DFT results

| compound | case | method | remark | magnitude of the vacuum-level step across the film [eV] |
|---|---|---|---|---|
| freestanding (101)-oriented nonpolar Pbcn ZrO2 thin film with a thickness of 8 cation layers | indexed in a 5.0 × 5.6 × 5.2 Å basis, double-sided H2O adsorption, 2 per side per 41 Å² cell | r²SCAN+rVV10 | not checked against measurements; the Pbcn crystal isn't quite a minimum; it may have no barrier to the lower form; sensitive to the arrangement of H; only metastable | 0.00 |
| vacuum-separated Hf0.5Zr0.5O2 (-101) slab containing 8 cation layers and constructed from the monoclinic structure (space group P21/c) | alternating Hf/Zr layers, coverage of 4 H2O per 35 Å² surface cell on each side | r²SCAN on r²SCAN+rVV10 geometries | not checked against measurements; some molecules are loosely bound and turn easily; sensitive to the arrangement of H | 0.00 |